Computed values

Within LDA, Ag2ZnSiSe3S [P1, No. 1] (remark: doubtful) is found to have a directionally averaged hole effective mass (harmonic mean) of 0.850 m_0.
Within optB88-vdW, Rb4H4TeSSe2 [Cm, No. 8] is found to have a directionally averaged hole effective mass (harmonic mean) of 0.828 m_0.
Te2O2I7F [P1, No. 1] was studied in rVV10 (remark: doubtful), where its directionally averaged hole effective mass (harmonic mean) equals 0.942 m_0.
Sr2As2O2Te2Se [C2/m, No. 12] was studied in r2SCAN, where its directionally averaged hole effective mass (harmonic mean) equals 0.258 m_0 and its ω_max(Γ) of the simulation cell equals 663.5 cm^-1.
Cs2AuBr [Fm-3m] was studied in r2SCAN, where its directionally averaged hole effective mass (harmonic mean) equals 1.604 m_0, its Hill shear modulus equals 8.96 GPa, its aggregate Young's modulus Y (VRH) equals 22.25 GPa, its elastic stiffness c11 equals 27.17 GPa and its elastic stiffness c12 equals 7.97 GPa.
SiGe5P8 [Cc, No. 9] was studied in r2SCAN, where its directionally averaged hole effective mass (harmonic mean) equals 2.515 m_0, its ω_max(Γ) of the simulation cell equals 502.9 cm^-1 and its alloy formation enthalpy from the P31c parent compounds Si3P4 and Ge3P4 equals 1.228 meV atom⁻¹.
Within LDA, Cu3PO4 (copper(I) phosphate) [P-3m1, No. 164] (remark: doubtful) is found to have a directionally averaged hole effective mass (harmonic mean) of 2.363 m_0.
Within LDA, LiLaTe2 (lithium lanthanum telluride) [R-3m, No. 166] is found to have a directionally averaged hole effective mass (harmonic mean) of 0.589 m_0.
Rb4SnPbAs4 [I222] was studied in PBEsol, where its directionally averaged hole effective mass (harmonic mean) equals 1.071 m_0, its Hill shear modulus equals 6.45 GPa, its aggregate Young's modulus Y (VRH) equals 17.32 GPa, its ω_max(Γ) of the simulation cell equals 211.8 cm^-1, its alloy formation enthalpy from the Ibam parent compounds Rb2SnAs2 and Rb2PbAs2 equals 0.880 meV atom⁻¹ and its Poisson's ratio from the Hill-averaged bulk and shear moduli equals 0.343.
Pb4ZnS5 (lead zinc sulfide) [I4, No. 79] was studied in LDA, where its directionally averaged hole effective mass (harmonic mean) equals 0.397 m_0.
Within r2SCAN, In3BP3Sb [Amm2, No. 38] is found to have a directionally averaged hole effective mass (harmonic mean) of 0.119 m_0.
Zr2HgI2Br2 [C2/m, No. 12] was studied in r2SCAN, where its directionally averaged hole effective mass (harmonic mean) equals 1.210 m_0.
Cd3Ga3As3SeS2 [Cm, No. 8] was studied in r2SCAN, where its directionally averaged hole effective mass (harmonic mean) equals 0.138 m_0.
Within r2SCAN, CuInSO [C2/m, No. 12] (remark: doubtful) is found to have a directionally averaged hole effective mass (harmonic mean) of 0.981 m_0.
Na2InAlS4 (sodium indium aluminum sulfide) [I-4, No. 82] was studied in PBEsol+D3(BJ) (remark: doubtful: it relaxed to a cell whose proportions differ from the given one's by over 8%), where its directionally averaged hole effective mass (harmonic mean) equals 0.676 m_0.
Rb4HIBr2 [P2/m, No. 10] was studied in r2SCAN (remark: doubtful), where its directionally averaged hole effective mass (harmonic mean) equals 6.712 m_0.
Within HISS, Cd2HgZnTe4 (cadmium mercury zinc telluride) [Pm, No. 6] is found to have a directionally averaged hole effective mass (harmonic mean) of 0.254 m_0 and an alloy formation enthalpy from the Pm parent compounds Cd3ZnTe4 and Hg3ZnTe4 of 1.302 meV atom⁻¹.
Within MS-B86bl, Ba2FeH6 (barium iron hydride) [Fm-3m, No. 225] (remark: doubtful) is found to have a directionally averaged hole effective mass (harmonic mean) of 7.739 m_0.
Within LDA, BaMgAsH [P4/nmm] is found to have a directionally averaged hole effective mass (harmonic mean) of 0.360 m_0.
Within PBEsol, HfNb3S6 [R-3] is found to have a directionally averaged hole effective mass (harmonic mean) of 2.252 m_0, a Hill shear modulus of 45.73 GPa, an aggregate Young's modulus Y (VRH) of 111.7 GPa, an elastic stiffness c11 of 110.8 GPa and an elastic stiffness c12 of 29.13 GPa.
Within r2SCAN+rVV10, CaGa2S2Se2 [Cccm, No. 66] is found to have a directionally averaged hole effective mass (harmonic mean) of 0.670 m_0.
PbBi2ZrO6 (lead bismuth zirconium oxide) [R3, No. 146] was studied in r2SCAN, where its directionally averaged hole effective mass (harmonic mean) equals 0.904 m_0.
Within MN12-L, Al3P2As [C222, No. 21] is found to have a directionally averaged hole effective mass (harmonic mean) of 0.375 m_0.
Within HSE06, CdScAsSe [R3m] (remark: doubtful) is found to have a directionally averaged hole effective mass (harmonic mean) of 1.643 m_0.
Within SCAN, Al2PAs [R3m, No. 160] is found to have a directionally averaged hole effective mass (harmonic mean) of 0.304 m_0.
Hg3ZnS3Te [R3m, No. 160] was studied in r2SCAN+rVV10 (remark: doubtful: the gap is so narrow that the bands may be inverted), where its directionally averaged hole effective mass (harmonic mean) equals 0.092 m_0.
Within r2SCAN, CdHgZnSe3 (cadmium mercury zinc selenide) [Imm2, No. 44] is found to have a directionally averaged hole effective mass (harmonic mean) of 0.146 m_0.
Within HSE03, In4AlSb5 (indium aluminum antimonide) [Imm2, No. 44] is found to have a directionally averaged hole effective mass (harmonic mean) of 0.075 m_0.
Within LDA, RbKAu2C4 (rubidium potassium gold carbide) [P-4m2, No. 115] (remark: doubtful) is found to have a directionally averaged hole effective mass (harmonic mean) of 0.649 m_0.
Within r2SCAN, SrCaAl4O8 [Pm] (remark: doubtful) is found to have a directionally averaged hole effective mass (harmonic mean) of 1.056 m_0.
GaAsS3Se [P1] was studied in r2SCAN, where its directionally averaged hole effective mass (harmonic mean) equals 0.946 m_0.
Cd2Al2Se5 (cadmium aluminum selenide) [P-3m1, No. 164] was studied in SCAN, where its directionally averaged hole effective mass (harmonic mean) equals 0.713 m_0.